Simulation summary

- LaSi₂NbO₈(100) slab (I4̄m2), 10.4-Å-thick slab: DFT-PBE ionization energy 6.90 eV